First-principles data

Compound & Space group & Case & Functional & Remark & Result & measured \\
\hline
indium antimonide InSb & P4/mmm & - & PW91+SOC & doubtful: it includes the strain energy of another functional's geometry & energy of mixing from In and Sb in the I4/mmm structure -31.01 meV/atom & - \\
tetradymite-type Sb2SeTe2 & - & - & PBE+D3 & - & calculated gap between filled and empty levels 0.024 eV & - \\
hafnium tin sulfide HfSnS4 & P3m1 & neutral vacant Sn site (VSn), 24-atom simulation cell & r²SCAN+D3(BJ) & - & mean outward shift of the defect site's first shell of neighbours -0.251 Å; largest shift of a host atom 1.284 Å & - \\
SnSi5C6 & P3m1 & N-for-C substitution (NC) (site 6 of 6), 1 in every 24 substituted & PET-OMAD-S (machine-learned potential) & - & substitution energy -1.15 eV & - \\
yttrium gallium aluminum nitride YGa4AlN6 & P3m1 & C-for-N substitution (CN) (site 6 of 6), x_C = 16.7% & DFT (PBE) & doubtful & net spin moment of the cell 0.120 μB; largest spin moment on one atom 0.031 μB & - \\
ordered W0.5Mo0.5O3 & Pm & 2D sheet, 1-layer-thick film & DFT (PBEsol) & - & calculated band gap 0.94 eV & - \\
ordered Zr0.25Ti0.75O2 & Cmmm & neutral vacant Zr site (VZr), 48-atom simulation cell & HSE06 hybrid DFT & doubtful & net spin moment of the cell 4 μB & - \\
In2AuAgN2I2 & C2 & - & PBE+D3(BJ) & - & volume 24.6 Å³/atom & - \\
Ag2PdSn intermetallic & P3m1 & (11-20) face, 7.7 Å slab & r2SCAN meta-GGA & doubtful: it includes the strain energy of another functional's geometry & surface energy 0.69 J/m2 & - \\
ordered Sc0.5In0.5N & P4/mmm & - & PET-MAD-S 1.6 (machine-learned potential) & - & formation energy -1.05 eV/atom & - \\
(010)-oriented orthorhombic CdP2 surface & - & 11.0 Å slab & r2SCAN meta-GGA & - & electron affinity 3.84 eV & - \\
ordered Hg0.5Mg0.5Se & P63mc & Br-for-Se substitution (BrSe) (next to 1 Hg and 3 Mg), 1 in every 16 substituted & DFT (PBEsol) & - & calculated gap between filled and empty levels 0.000 eV & - \\
titanium niobium hydride TiNbH4 & R-3m & - & WC & - & density of states within about 0.4 eV of the Fermi level 0.387 states/eV per atom & - \\
lead cadmium tin telluride PbCdSnTe3 & P3m1 & (11-20) face, 4.4 Å slab & r2SCAN meta-GGA & - & electron affinity 3.93 eV & - \\
(0001)-oriented hexagonal close-packed Pb surface & - & 14.9 Å slab & MEAM (force field) & - & surface energy 0.35 J/m2 & Pb (Fm-3m): mean surface energy 0.62 J/m² (high temperature, near melting point) \\
gallium aluminum nitride Ga2AlN3 & P63mc & neutral vacant Ga site (VGa) (site 2 of 2), 36 atoms per supercell, pure elements as reference & DFT-LDA & doubtful: it includes the strain energy of another functional's geometry & formation energy 8.11 eV & - \\
(110)-oriented chalcopyrite AlAgS2 surface & - & 4.0 Å slab & HSE06 hybrid DFT & - & electron affinity 3.23 eV & - \\
titanium niobium tantalum oxide TiNb2TaO8 & Pm & - & SCAN & doubtful: it includes the strain energy of another functional's geometry & formation energy -2.98 eV/atom & - \\
sodium yttrium chloride Na3YCl6 & R-3 & (11-20) face, 7.0 Å slab & DFT (PBEsol) & - & surface energy 0.27 J/m2 & - \\
WCu2P2Cl2 & Fmm2 & 2D sheet, N = 2 layers & PBE+D3(BJ) & - & cleavage energy 0.45 J/m2 & - \\
(11-20)-oriented Zr2CN surface & R-3m & 9.8 Å slab & DFT (PBEsol) & - & work function 3.15 eV & - \\
ZrHf2S2Se4 & Cm & 2D sheet, 1-layer-thick film & optB88-vdW & - & calculated smallest direct gap 1.455 eV & - \\
indium gallium zinc oxide InGaZnO4 & R3m & Ge-for-Ga substitution (GeGa), 1 in every 4 substituted & r2SCAN meta-GGA & doubtful: it includes the strain energy of another functional's geometry & substitution energy 2.13 eV & - \\
Y2PBr3 & P4/mmm & - & MACE-MPA-0 (machine-learned potential) & - & bulk modulus 50 GPa & - \\
AuCuSn2 intermetallic & Pnnm & (001) face, 6.5 Å slab & DFT (PBE) & - & surface energy 0.73 J/m2 & - \\
(11-20)-oriented ordered PbS0.6Se0.4 surface & R-3m & 6.3 Å slab & r2SCAN meta-GGA & - & work function 4.25 eV & - \\
delta-MoN & P63mc & S-for-N substitution (SN) (site 2 of 2), 1 in every 16 substituted & DFT (PBEsol) & - & lattice constant a 5.729 Å; lattice constant c 5.686 Å; mean distance from the doped site to its 6 nearest neighbours 2.349 Å; change in volume per atom 2.610 % & - \\
titanium oxide TiO2 & P6222 & - & DFT (PBE) & - & calculated smallest direct gap 3.471 eV & TiO2 (anatase, I41/amd): smallest direct gap 3.5 eV \\
PtCoGeSi & Pmc21 & - & r2SCAN meta-GGA & - & calculated band gap 0.00 eV & - \\
Fe4CoPt2Ni & Amm2 & - & PET-OMat-S (machine-learned potential) & - & bulk modulus 297 GPa & - \\
GaNO4 & I-4 & Cd-for-Ga substitution (CdGa), 1 in every 4 substituted & DFT (PBEsol) & - & net spin moment of the cell 1 μB; largest spin moment on one atom 0.111 μB & - \\
ZrAl2Ru3 intermetallic & P-3m1 & - & DFT (PBEsol) & - & density 8.583 g/cm³; mean distance to the nearest neighbour 2.599 Å; lattice constant a 4.354 Å; lattice constant c 5.285 Å; mean distance from Zr to its 8 nearest neighbours 2.682 Å; mean distance from Al to its 8 nearest neighbours 2.648 Å & - \\